| formula | case | functional | remark | transition-state energy relative to the separated reactants [eV] | activation energy E$_a$ referenced to the adsorbed state [eV] | adsorbed-product state energy with respect to the isolated reactants [eV] | reaction energy to the fully separated products, referenced to the separated reactants [eV] |
|---|---|---|---|---|---|---|---|
| amorphous SiO2 with 4.1 OH per nm² | reaction O-[C3H9Si]* + AlMe2(OiPr) → O-AlMe(OiPr)* + [C3H9Si]Me (AlMe2(OiPr) = isopropoxodimethylaluminium) at a full inhibitor layer of (dimethylamino)trimethylsilane (bound by SiMe3(NMe2) + H* → SiC3H9* + C2H7N; 2.8 per nm²), less one molecule per cell,, 1.45 nm² cell | r²SCAN+rVV10 | not checked against measurements; one patch of a glass that a learned potential made; the slab has a lower form | 0.51 | 1.62 | -1.38 | -1.34 |